## amorphous HfO2 with 6.7 OH per nm², carrying the product of Mo(CO)6 → Mo(CO)5* + CO, reaction Mo(CO)5* + H2 → Mo(CO)4(H2)* + CO, 1.19 nm² cell
r2SCAN+rVV10 results
remark: one patch of a glass that a learned potential made
Mo-H distance at the transition state (a bond that the reaction forms): 3.59 Å
Mo-C distance at the transition state (a bond that the reaction breaks): 3.43 Å
lower bound on the transition state's imaginary frequency: 42 cm-1
zero-point correction to the transition-state energy (relative to the separated reactants): -0.02 eV

## AlN(0001), with NH2 on three in four of the top Al atoms and NH3 on the rest, carrying the product of Mo(MeCp)(CO)2(NO) → Mo(MeCp)(CO)(NO)* + CO, reaction Mo(MeCp)(CO)(NO)* + H2 → Mo(MeCp)(CO)(NO)(H2) (which leaves the surface), 1.00 nm² cell
r2SCAN+rVV10 results
remark: the polar slab has an unscreened field
Mo-H distance at the transition state (a bond that the reaction forms): 2.19 Å
Mo-N distance at the transition state (a bond that the reaction breaks): 3.08 Å
lower bound on the transition state's imaginary frequency: 138 cm-1
zero-point correction to the transition-state energy (relative to the separated reactants): 0.10 eV

## Cu2O(100) with 5.6 bridging OH per nm² (a model of copper's native oxide), carrying the product of Mo(cht)(CO)3 → Mo(cht)(CO)2* + CO, reaction Mo(cht)(CO)2* + H2 → Mo(cht)(CO)2(H2) (which leaves the surface), 1.43 nm² cell
r2SCAN+rVV10 results
remark: the reference surface relaxed to a lower form
Mo-H distance at the transition state (a bond that the reaction forms): 2.48 Å
Mo-O distance at the transition state (a bond that the reaction breaks): 2.70 Å
lower bound on the transition state's imaginary frequency: 118 cm-1
zero-point correction to the transition-state energy (relative to the separated reactants): 0.06 eV